Calculated properties

monoclinic Ca2Ag2SiO5 (No. 12)
functional: r2SCAN
magnetic moment: 0.00 μB/atom